Relaxed structures from a DFT study of Cu on Ga's site at the Ga core of the Lomer edge dislocation in GaAs (F-43m)

They can include metastable forms and reference structures, such as a clean host or a free molecule. Learned potentials proposed many of the starting structures, and made any amorphous part.

The defect in the dipole's cell (As280CuGa279, charge -1, net moment 1 μB), relaxed in r2SCAN:
560
Lattice="19.9079 -20.1493 -2.0116 19.9108 20.1493 1.9971 0 0 16.0337" pbc="T T T"
Ga 19.948 -18.016 -0.013
As 22.041 -16.572 -0.01
As 18.073 -16.519 -0.009
Ga 20.44 -12.26 -0.01
Ga 24.432 -12.291 -0.011
Ga 16.548 -12.152 -0.01
Ga 12.629 -11.98 -0.006
As 26.512 -10.887 -0.01
As 18.532 -10.761 -0.008
As 22.453 -10.818 -0.01
As 10.614 -10.673 -0.004
As 14.64 -10.685 -0.008
Ga 8.624 -6.669 -0.004
Ga 12.594 -6.675 -0.005
Ga 16.495 -6.566 -0.006
Ga 20.366 -6.479 -0.008
Ga 24.378 -6.471 -0.01
Ga 28.471 -6.378 -0.01
Ga 32.589 -6.376 -0.011
As 10.611 -5.362 -0.004
As 6.721 -5.216 -0.007
As 14.501 -5.225 -0.004
As 18.353 -5.039 -0.007
As 22.316 -5.03 -0.008
As 26.356 -4.976 -0.01
As 34.696 -4.975 -0.013
As 30.527 -4.854 -0.011
Ga 9.39 -1.233 -0.005
Ga 11.826 -1.235 -0.003
Ga 1.526 -0.797 -0.028
Ga 5.532 -0.817 -0.01
Ga 15.673 -0.82 -0.006
Ga 19.689 -0.743 -0.007
Ga 23.726 -0.699 -0.008
Ga 37.33 -0.704 -0.022
Ga 27.818 -0.621 -0.01
Ga 33.238 -0.621 -0.013
As 19.551 -19.408 1.996
Ga 22.257 -15.154 1.996
Ga 18.291 -15.103 1.996
As 20.329 -13.68 1.996
As 24.345 -13.742 1.995
As 16.476 -13.523 1.998
Ga 18.529 -9.367 1.998
Ga 22.454 -9.373 1.995
Ga 26.501 -9.397 1.994
Ga 10.612 -9.329 2
Ga 14.627 -9.339 1.998
As 8.603 -8.013 2.001
As 12.625 -8.02 1.999
As 16.577 -7.937 1.998
As 20.469 -7.904 1.997
As 24.463 -7.932 1.995
As 28.512 -7.876 1.994
Ga 10.611 -4.028 2
Ga 6.835 -3.857 2
Ga 14.382 -3.862 2
Ga 18.157 -3.626 1.997
Ga 22.128 -3.598 1.996
Ga 26.221 -3.52 1.994
Ga 34.837 -3.521 1.991
Ga 30.533 -3.36 1.993
As 8.787 -2.511 1.999
As 12.436 -2.512 2.001
As 5.109 -2.213 1.999
As 16.107 -2.214 1.998
As 20.046 -2.149 1.997
As 24.057 -2.119 1.996
As 36.992 -2.12 1.988
As 28.223 -2.023 1.994
As 32.83 -2.024 1.992
Ga 8.171 1.906 1.999
Ga 13.043 1.913 1.999
Ga 4.045 2.08 1.988
Ga 17.177 2.099 1.997
Ga 21.19 2.146 1.997
Ga 25.127 2.206 1.996
Ga 35.923 2.2 1.988
Ga 28.791 2.682 1.994
Ga 32.258 2.68 1.993
As 10.615 3.107 2
As 6.234 3.466 1.999
As 14.991 3.467 1.999
As 19.096 3.584 1.998
As 23.066 3.638 1.997
As 26.768 3.934 1.995
As 34.281 3.929 1.992
As 30.524 4.278 1.994
Ga 8.605 7.719 2.003
Ga 12.637 7.721 2
Ga 16.712 7.867 1.999
Ga 20.702 7.903 1.997
Ga 24.594 8.011 1.995
Ga 28.508 8.174 1.993
As 10.62 9.246 2.002
As 14.632 9.267 1.998
As 18.688 9.338 1.997
As 22.609 9.4 1.994
As 26.5 9.475 1.993
Ga 24.63 13.604 1.989
Ga 16.769 13.681 2.001
Ga 20.769 13.682 1.999
As 18.815 15.121 1.997
As 22.772 15.131 1.982
Ga 19.948 -18.016 4.005
As 22.04 -16.572 4.001
As 18.073 -16.519 4.001
Ga 20.44 -12.26 4.003
Ga 24.432 -12.292 4.001
Ga 16.547 -12.151 4.007
Ga 12.629 -11.979 4.005
As 26.511 -10.887 3.998
As 18.532 -10.761 4.003
As 22.453 -10.818 4
As 10.613 -10.672 4.005
As 14.64 -10.684 4.005
Ga 8.627 -6.67 4.006
Ga 12.596 -6.676 4.003
Ga 16.495 -6.566 4.003
Ga 20.366 -6.479 4.001
Ga 24.377 -6.472 3.999
Ga 28.471 -6.378 3.998
Ga 32.587 -6.378 3.997
As 10.613 -5.362 4.004
As 6.723 -5.22 4.005
As 14.502 -5.225 4.003
As 18.353 -5.039 4.001
As 22.316 -5.03 4
As 26.356 -4.976 3.999
As 34.694 -4.976 3.996
As 30.527 -4.855 3.997
Ga 9.391 -1.236 4.004
Ga 11.826 -1.236 4.005
Ga 1.533 -0.753 4.009
Ga 5.537 -0.827 4.007
Ga 15.672 -0.821 4.002
Ga 19.688 -0.743 4.002
Ga 23.726 -0.699 4
Ga 37.324 -0.705 3.995
Ga 27.818 -0.621 3.999
Ga 33.235 -0.622 3.997
As 7.74 0.528 4.006
As 13.477 0.531 4.003
As 3.667 0.694 4.008
As 17.552 0.694 4.001
As 21.583 0.744 4.001
As 25.62 0.817 4.001
As 35.429 0.815 3.994
As 29.28 1.344 3.998
As 31.768 1.342 3.997
Ga 10.617 4.632 4.004
Ga 6.4 4.902 4.006
Ga 14.83 4.91 4.003
Ga 18.884 5.009 4.002
Ga 22.849 5.055 4.001
Ga 26.678 5.308 3.999
Ga 34.371 5.303 3.996
Ga 30.523 5.579 3.998
As 8.581 6.212 4.005
As 12.652 6.214 4.004
As 16.795 6.412 4.003
As 20.813 6.478 4.001
As 24.663 6.633 3.999
As 28.513 6.84 3.999
As 32.534 6.837 3.997
Ga 10.622 10.75 4.005
Ga 14.644 10.754 4.004
Ga 18.687 10.784 4.003
Ga 22.61 10.794 4
Ga 26.508 10.823 3.997
As 16.675 12.217 4.003
As 24.558 12.226 3.994
As 12.633 12.275 4.004
As 20.669 12.251 4
Ga 19.011 16.545 4.003
Ga 22.969 16.523 3.999
As 21.082 17.997 4.009
As 19.558 -19.416 6.002
Ga 22.258 -15.16 6.014
Ga 18.299 -15.118 6.015
As 20.331 -13.684 6.007
As 24.347 -13.744 6.004
As 16.483 -13.533 6.012
Ga 18.529 -9.366 6.007
Ga 22.454 -9.373 6.005
Ga 26.502 -9.397 6.003
Ga 10.611 -9.329 6.01
Ga 14.626 -9.336 6.008
As 8.602 -8.013 6.011
As 12.623 -8.017 6.009
As 16.577 -7.936 6.007
As 20.47 -7.903 6.005
As 24.463 -7.932 6.003
As 28.512 -7.876 6.002
Ga 10.611 -4.028 6.008
Ga 6.835 -3.857 6.011
Ga 14.382 -3.862 6.008
Ga 18.157 -3.625 6.006
Ga 22.128 -3.597 6.004
Ga 26.222 -3.52 6.003
Ga 34.837 -3.521 6.002
Ga 30.533 -3.361 6.002
As 8.787 -2.511 6.009
As 12.436 -2.512 6.009
As 5.109 -2.212 6.015
As 16.107 -2.214 6.006
As 20.046 -2.149 6.006
As 24.057 -2.119 6.004
As 36.992 -2.119 6.001
As 28.223 -2.024 6.003
As 32.83 -2.024 6.001
Ga 8.171 1.906 6.013
Ga 13.043 1.913 6.007
Ga 4.044 2.08 6.027
Ga 17.177 2.099 6.006
Ga 21.19 2.146 6.005
Ga 25.127 2.206 6.005
Ga 35.923 2.2 6.001
Ga 28.791 2.682 6.003
Ga 32.258 2.68 6.002
As 10.616 3.107 6.009
As 6.234 3.466 6.013
As 14.991 3.467 6.008
As 19.096 3.584 6.006
As 23.066 3.638 6.006
As 26.768 3.934 6.003
As 34.281 3.93 6.001
As 30.524 4.278 6.002
Ga 8.605 7.718 6.008
Ga 12.636 7.719 6.008
Ga 16.711 7.866 6.007
Ga 20.702 7.902 6.006
Ga 24.595 8.011 6.004
Ga 28.506 8.176 6.004
As 10.619 9.245 6.008
As 14.63 9.263 6.008
As 18.688 9.337 6.007
As 22.61 9.399 6.005
As 26.499 9.478 6.004
Ga 24.64 13.588 6.004
Ga 16.764 13.676 6.008
Ga 20.77 13.673 6.006
As 18.817 15.116 6.007
As 22.782 15.11 6.006
Ga 19.971 -18.062 8.038
As 22.052 -16.588 8.01
As 18.093 -16.546 8.019
Ga 20.44 -12.26 8.011
Ga 24.433 -12.293 8.01
Ga 16.547 -12.15 8.013
Ga 12.629 -11.979 8.013
As 26.512 -10.887 8.007
As 18.533 -10.76 8.011
As 22.453 -10.819 8.008
As 10.614 -10.673 8.014
As 14.64 -10.683 8.012
Ga 8.624 -6.669 8.015
Ga 12.594 -6.673 8.012
Ga 16.495 -6.566 8.011
Ga 20.366 -6.479 8.009
Ga 24.378 -6.471 8.008
Ga 28.472 -6.378 8.006
Ga 32.588 -6.376 8.005
As 10.61 -5.361 8.013
As 6.72 -5.216 8.018
As 14.501 -5.225 8.012
As 18.353 -5.039 8.01
As 22.317 -5.029 8.009
As 26.356 -4.976 8.007
As 34.695 -4.976 8.006
As 30.527 -4.854 8.006
Ga 9.39 -1.233 8.013
Ga 11.826 -1.236 8.013
Ga 1.524 -0.796 8.047
Ga 5.531 -0.816 8.024
Ga 15.673 -0.82 8.011
Ga 19.689 -0.743 8.01
Ga 23.726 -0.699 8.009
Ga 37.33 -0.704 8.012
Ga 27.818 -0.621 8.008
Ga 33.238 -0.621 8.007
As 7.742 0.532 8.018
As 13.478 0.531 8.012
As 3.656 0.695 8.036
As 17.552 0.694 8.01
As 21.584 0.744 8.009
As 25.62 0.817 8.009
As 35.431 0.813 8.004
As 29.28 1.344 8.007
As 31.769 1.341 8.006
Ga 10.622 4.635 8.012
Ga 6.411 4.91 8.015
Ga 14.832 4.91 8.012
Ga 18.884 5.009 8.011
Ga 22.85 5.055 8.01
Ga 26.678 5.308 8.008
Ga 34.373 5.3 8.007
Ga 30.525 5.578 8.007
As 8.588 6.218 8.011
As 12.655 6.216 8.012
As 16.796 6.412 8.012
As 20.813 6.478 8.011
As 24.664 6.633 8.009
As 28.515 6.84 8.008
As 32.537 6.835 8.006
Ga 10.621 10.749 8.013
Ga 14.644 10.754 8.012
Ga 18.687 10.784 8.012
Ga 22.609 10.794 8.01
Ga 26.508 10.824 8.012
As 16.675 12.217 8.012
As 24.558 12.227 8.015
As 12.632 12.274 8.013
As 20.669 12.251 8.012
Ga 19.011 16.546 8.011
Ga 22.968 16.524 8.012
As 21.081 17.998 8.004
As 19.632 -19.507 10.012
Ga 22.257 -15.165 10.013
Ga 18.297 -15.116 10.013
As 20.332 -13.685 10.013
As 24.347 -13.746 10.012
As 16.482 -13.532 10.015
Ga 18.529 -9.365 10.015
Ga 22.454 -9.373 10.012
Ga 26.503 -9.397 10.011
Ga 10.611 -9.329 10.018
Ga 14.626 -9.335 10.016
As 8.602 -8.013 10.019
As 12.623 -8.017 10.017
As 16.577 -7.935 10.015
As 20.47 -7.903 10.014
As 24.464 -7.932 10.012
As 28.513 -7.875 10.011
Ga 10.607 -4.027 10.017
Ga 14.382 -3.862 10.016
Ga 6.828 -3.849 10.021
Ga 18.157 -3.625 10.014
Ga 22.129 -3.597 10.013
Ga 26.222 -3.52 10.011
Ga 34.847 -3.515 10.009
Ga 30.536 -3.358 10.01
As 8.784 -2.508 10.018
As 12.435 -2.513 10.016
As 5.105 -2.2 10.03
As 16.107 -2.213 10.015
As 20.046 -2.149 10.014
As 24.057 -2.118 10.013
As 37.001 -2.126 10.011
As 28.224 -2.023 10.011
As 32.832 -2.026 10.009
Ga 8.185 1.916 10.021
Ga 13.046 1.914 10.016
Ga 17.178 2.099 10.014
Ga 21.19 2.146 10.014
Ga 25.128 2.206 10.013
Ga 35.93 2.195 10.013
Ga 28.792 2.682 10.011
Ga 32.261 2.678 10.011
As 10.623 3.111 10.016
As 6.254 3.478 10.016
As 14.993 3.467 10.016
As 19.097 3.584 10.015
As 23.067 3.638 10.014
As 26.769 3.933 10.012
As 34.287 3.925 10.01
As 30.527 4.277 10.011
Ga 8.607 7.72 10.017
Ga 12.638 7.721 10.017
Ga 16.712 7.867 10.016
Ga 20.702 7.903 10.015
Ga 24.594 8.011 10.013
Ga 28.507 8.174 10.013
As 10.621 9.246 10.017
As 14.633 9.267 10.018
As 18.689 9.339 10.017
As 22.609 9.4 10.015
As 26.5 9.475 10.015
Ga 24.63 13.604 10.02
Ga 16.768 13.68 10.014
Ga 20.769 13.683 10.014
As 18.815 15.121 10.016
As 22.772 15.133 10.029
Ga 4.08 2.08 10.063
Ga 19.972 -18.063 11.989
As 22.053 -16.588 12.015
As 18.093 -16.547 12.007
Ga 20.44 -12.26 12.015
Ga 24.433 -12.293 12.014
Ga 16.547 -12.15 12.017
Ga 12.629 -11.979 12.02
As 26.512 -10.887 12.015
As 18.533 -10.76 12.018
As 22.454 -10.819 12.016
As 10.614 -10.673 12.021
As 14.64 -10.683 12.019
Ga 8.624 -6.668 12.023
Ga 12.594 -6.673 12.02
Ga 16.495 -6.565 12.019
Ga 20.366 -6.478 12.017
Ga 24.378 -6.471 12.016
Ga 28.473 -6.377 12.015
Ga 32.593 -6.373 12.014
As 10.61 -5.361 12.021
As 6.72 -5.216 12.022
As 14.501 -5.224 12.02
As 18.353 -5.039 12.018
As 22.317 -5.029 12.017
As 26.357 -4.976 12.015
As 34.699 -4.972 12.013
As 30.529 -4.853 12.014
Ga 9.393 -1.232 12.021
Ga 11.829 -1.239 12.022
Ga 5.521 -0.778 12.024
Ga 15.673 -0.82 12.019
Cu 1.642 -0.721 12.028
Ga 19.689 -0.743 12.018
Ga 23.726 -0.699 12.017
Ga 37.366 -0.697 12.011
Ga 27.818 -0.621 12.015
Ga 33.244 -0.622 12.013
As 7.755 0.539 12.023
As 13.478 0.53 12.02
As 3.622 0.697 12.024
As 17.552 0.694 12.018
As 21.584 0.744 12.018
As 25.62 0.817 12.017
As 35.444 0.801 12.011
As 29.281 1.344 12.015
As 31.771 1.338 12.014
Ga 10.623 4.636 12.022
Ga 6.414 4.911 12.023
Ga 14.833 4.911 12.02
Ga 18.885 5.009 12.019
Ga 22.85 5.055 12.018
Ga 26.678 5.307 12.016
Ga 34.373 5.3 12.013
Ga 30.525 5.577 12.015
As 8.591 6.22 12.022
As 12.656 6.217 12.021
As 16.797 6.413 12.02
As 20.813 6.478 12.019
As 24.664 6.632 12.017
As 28.515 6.838 12.016
As 32.537 6.834 12.014
Ga 10.623 10.75 12.022
Ga 14.649 10.76 12.022
Ga 18.689 10.79 12.02
Ga 22.606 10.799 12.018
Ga 26.507 10.825 12.018
As 16.68 12.226 12.024
As 24.557 12.228 12.02
As 12.634 12.276 12.022
As 20.668 12.259 12.021
Ga 19.061 16.579 12.001
Ga 22.927 16.587 12.031
As 21.052 18.084 12.099
As 19.559 -19.417 14.023
Ga 22.259 -15.16 14.011
Ga 18.3 -15.118 14.011
As 20.331 -13.684 14.018
As 24.347 -13.744 14.019
As 16.483 -13.533 14.018
Ga 18.529 -9.365 14.022
Ga 22.454 -9.373 14.019
Ga 26.502 -9.397 14.019
Ga 10.611 -9.329 14.025
Ga 14.626 -9.336 14.023
As 8.602 -8.013 14.026
As 12.623 -8.017 14.024
As 16.577 -7.936 14.023
As 20.47 -7.903 14.021
As 24.464 -7.932 14.02
As 28.513 -7.875 14.019
Ga 10.607 -4.027 14.026
Ga 14.382 -3.862 14.025
Ga 6.827 -3.849 14.023
Ga 18.156 -3.625 14.022
Ga 22.128 -3.597 14.021
Ga 26.222 -3.52 14.02
Ga 34.847 -3.514 14.018
Ga 30.536 -3.358 14.018
As 8.784 -2.509 14.024
As 12.434 -2.514 14.028
As 5.105 -2.201 14.018
As 16.107 -2.213 14.024
As 20.046 -2.149 14.023
As 24.057 -2.119 14.021
As 37.002 -2.126 14.011
As 28.223 -2.023 14.02
As 32.833 -2.026 14.017
Ga 8.186 1.916 14.025
Ga 13.046 1.914 14.024
Ga 4.082 2.08 13.986
Ga 17.178 2.099 14.023
Ga 21.19 2.146 14.022
Ga 25.128 2.206 14.021
Ga 35.93 2.195 14.009
Ga 28.792 2.682 14.018
Ga 32.261 2.678 14.017
As 10.624 3.112 14.027
As 6.255 3.479 14.03
As 14.993 3.467 14.024
As 19.097 3.584 14.023
As 23.067 3.637 14.022
As 26.769 3.933 14.02
As 34.287 3.925 14.016
As 30.528 4.276 14.018
Ga 8.607 7.72 14.027
Ga 12.639 7.722 14.026
Ga 16.713 7.869 14.024
Ga 20.702 7.904 14.023
Ga 24.593 8.012 14.021
Ga 28.507 8.174 14.02
As 10.621 9.247 14.027
As 14.633 9.268 14.025
As 18.689 9.34 14.024
As 22.608 9.401 14.021
As 26.5 9.475 14.021
Ga 24.626 13.608 14.021
Ga 16.784 13.698 14.025
Ga 20.766 13.696 14.023
As 22.773 15.138 14.022
As 18.826 15.15 14.023
As 21.054 18.082 15.948
As 7.742 0.532 16.027
As 13.478 0.531 16.028
As 3.656 0.695 16.013
As 17.552 0.694 16.027
As 21.584 0.744 16.026
As 25.62 0.817 16.026
As 35.431 0.812 16.018
As 29.28 1.344 16.023
As 31.769 1.341 16.023
Ga 10.622 4.636 16.031
Ga 6.411 4.911 16.031
Ga 14.832 4.911 16.028
Ga 18.884 5.009 16.027
Ga 22.849 5.055 16.026
Ga 26.678 5.307 16.024
Ga 34.374 5.3 16.019
Ga 30.526 5.577 16.022
As 8.588 6.218 16.033
As 12.655 6.216 16.03
As 16.796 6.413 16.028
As 20.813 6.478 16.027
As 24.664 6.632 16.025
As 28.515 6.838 16.023
As 32.537 6.834 16.021
Ga 10.623 10.75 16.031
Ga 14.649 10.76 16.028
Ga 18.69 10.79 16.028
Ga 22.606 10.799 16.025
Ga 26.507 10.825 16.023
As 16.68 12.226 16.026
As 24.557 12.227 16.022
As 12.634 12.276 16.029
As 20.668 12.259 16.024
Ga 19.062 16.579 16.045
Ga 22.927 16.586 16.014
